Computed values

dehydroxylated pyrophyllite (Al₂Si₄O₁₁) (space group P1̄) by G0W0+BSE => binding energy E_bind of the lowest momentum-direct exciton 1.145 eV, lowest optically allowed excitonic transition energy 6.067 eV, real part of the complex refractive index at 589 nm with excitonic effects 1.584
MgAl₂B₂O₇ (space group R32) by HSE06+BSE => binding energy E_bind of the lowest momentum-direct exciton 1.146 eV, lowest optically allowed excitonic transition energy 5.388 eV, real part of the complex refractive index at 589 nm with excitonic effects 1.649
fluorite-type barium dibromide (space group Fm3̄m) by HSE06+BSE => binding energy E_bind of the lowest momentum-direct exciton 0.633 eV, real part of the complex refractive index at 589 nm with excitonic effects 1.984 [observed: BaBr2 (orthorhombic, Pnma): refractive index = 1.75 (at 589 nm)]
LaYTa₂O₈ (space group P2), +2.4% biaxial strain in the (001) plane by HSE06+BSE (remark: doubtful) => binding energy E_bind of the lowest momentum-direct exciton 1.009 eV, real part of the complex refractive index at 589 nm with excitonic effects 2.168
Ti₃GeO₈ (space group P4̄m2) by G0W0+BSE => binding energy E_bind of the lowest momentum-direct exciton 1.431 eV, lowest optically allowed excitonic transition energy 4.820 eV, real part of the complex refractive index at 589 nm with excitonic effects 1.731
Tl₂CdZnF₆ (space group Fm3̄m), on the lattice of Cs2CdZnF6 by G0W0+BSE => binding energy E_bind of the lowest momentum-direct exciton 0.980 eV, real part of the complex refractive index at 589 nm with excitonic effects 1.865
BaSeWO₆ (space group P3) by HSE06+BSE => binding energy E_bind of the lowest momentum-direct exciton 1.573 eV, lowest optically allowed excitonic transition energy 3.665 eV, real part of the complex refractive index at 589 nm with excitonic effects 2.115
K3GaP2O8 (space group C2/m) by HSE06+BSE => binding energy E_bind of the lowest momentum-direct exciton 1.222 eV, real part of the complex refractive index at 589 nm with excitonic effects 1.685
Y₂B₂O₄SeS (space group Cm) by G0W0+BSE => binding energy E_bind of the lowest momentum-direct exciton 0.798 eV, lowest optically allowed excitonic transition energy 4.232 eV, real part of the complex refractive index at 589 nm with excitonic effects 2.011
Rb₂NaInCl₄ (space group P2/m), on the lattice of Rb2NaInBr4 by HSE06+BSE => binding energy E_bind of the lowest momentum-direct exciton 0.934 eV, lowest optically allowed excitonic transition energy 3.348 eV, real part of the complex refractive index at 589 nm with excitonic effects 1.965
SrTeF₆ (space group Fm3̄m), on the lattice of CaTeF6 by HSE06+BSE => binding energy E_bind of the lowest momentum-direct exciton 1.597 eV, lowest optically allowed excitonic transition energy 4.058 eV, real part of the complex refractive index at 589 nm with excitonic effects 1.611
Sr₂LaTaO₆ (space group R3̄) by HSE06+BSE (remark: doubtful) => binding energy E_bind of the lowest momentum-direct exciton 0.799 eV, lowest optically allowed excitonic transition energy 4.881 eV, real part of the complex refractive index at 589 nm with excitonic effects 2.132